DFT-PBE predicts that Sr2TiSnO6 in P4/mbm (remark: doubtful: it includes the strain energy of another functional's geometry) has an energy relative to the ordered I4/m structure of -5.165 meV per atom. PBE+D2 predicts that Sr2ZrTiO6 in P4/mbm (remark: doubtful: it includes the strain energy of another functional's geometry) has an energy relative to the ordered I4/m structure of 4.566 meV per atom. TPSS predicts that the strontium ruthenium tin oxide Sr₂RuSnO₆ in P4/mbm (remark: doubtful: it includes the strain energy of another functional's geometry) has an energy relative to the ordered I4/m structure of -31.80 meV per atom. r2SCAN+rVV10 gives Sr2HfSnO6 in P4/mbm (remark: doubtful: it includes the strain energy of another functional's geometry) an energy relative to the ordered I4/m structure of 7.540 meV per atom.